Al [P31m], In substituting for Al (site 1 of 4), 1 in 54 by LDA (remark: doubtful: it includes the strain energy of another functional's geometry) => substitutional energy 0.70 eV